First-principles data

bare W(110) slab, reaction ZrCp(NMe2)3 → C11H22N3Zr* + H* (by C-H scission; ZrCp(NMe2)3 = (cyclopentadienyl)tris(dimethylamido)zirconium), 1.13 nm² cell by r2SCAN+rVV10 (remark: this method missed its lab check on barriers; crowded by its periodic images; the adsorbed molecule has a nearly broken bond) => activation barrier relative to the adsorbed state 0.79 eV
Si(111) with a single fluorine atom chemisorbed on each first-layer silicon atom, etch step (*Si)3SiF + MeOH(g) → (*Si)3Si(OCH3) + HF(g) (MeOH replacing F), 1.15 nm² cell by HSE06-D3(BJ)//r2SCAN+rVV10 (remark: r2SCAN+rVV10 missed its lab check on barriers) => E_a (from the adsorbed state) 0.86 eV, relative TS energy (separated reactants = 0) 0.59 eV, ΔE‡_rev (adsorbed products → TS) 0.68 eV, overall energy barrier (largest increase from any state to a subsequent one, including desorption) 0.86 eV
a-SiO2 with 4.1 OH/nm², etch step (*O)3Si(OH) + HF(g) + NH3(g) → (*O)2SiF(OH) + *OH + NH3(g) (HF breaking the Si-O back bond, with NH3 as the proton's relay), at a site where one Si atom starts bonded to O at 1.60, O at 1.63, O at 1.64, O at 1.64 Å, 1.45 nm² cell by ωB97M-V//r2SCAN+rVV10 (remark: r2SCAN+rVV10 missed its lab check on barriers; a higher saddle may lie on the way; one patch of a glass that a learned potential made; one site of one small amorphous model; the saddle covers only a later part of the step; the surface is metastable, as it has a lower form) => E_a from the adsorbed state 0.75 eV, transition-state energy vs. reactants at infinite separation -0.88 eV
β-Si3N4(0001) surface with 6.0 NH2/nm² and 6.0 NH/nm², reaction N-Hf(NH2)2(NEtMe)* + NH3 → N-Hf(NH2)3* + HNEtMe (co-reactant's ligand exchange; following N-H* + Hf(NEtMe)4 → N-Hf(NEtMe)3* + HNEtMe and then N-Hf(NEtMe)3* + NH3 → N-Hf(NH2)(NEtMe)2* + HNEtMe and then N-Hf(NH2)(NEtMe)2* + NH3 → N-Hf(NH2)2(NEtMe)* + HNEtMe; the grafted Hf is bonded to one NH and one NH2 of the surface), 1.50 nm² cell by r2SCAN+rVV10 (remark: this method missed its lab check on barriers) => E_a from the adsorbed state 0.82 eV, saddle-point energy relative to the separated reactants 0.23 eV, ΔE‡_rev (adsorbed products) 0.40 eV, overall energy barrier including desorption (largest rise from any state to a later one) 0.87 eV
clean Si(001)-2x1, reaction SiH3CH3(g) → SiH2CH3* + H* (dissociative adsorption; SiH2CH3 goes to the Ge atom and H to the Si atom) at neighbouring atoms of two dimers in one row (bare Si and bare Ge), 2.36 nm² cell by RPBE//r2SCAN+rVV10 (remark: r2SCAN+rVV10 missed its lab check on barriers; a state with two lone dangling bonds may have a lower, spin-polarized form) => E_a from the adsorbed state 0.59 eV, saddle-point energy relative to the separated reactants 0.59 eV, barrier for the reverse reaction 1.53 eV
phosphorus-doped oxide (PSG) with 1 P per 8 Si (Si32P4O74 cell), reaction Si-O + HBr → Si-Br + H-O of one molecule with one Si-O bond, at the bond with the lowest transition state found by rev-vdW-DF2 on r2SCAN+rVV10 geometries (remark: barely checked against measurements; the glass is a bond-switching model; probably about 0.2 eV too low, to judge by coupled cluster on molecules) => barrier to reaction from the molecule's energetically most favourable state beside the bond 0.84 eV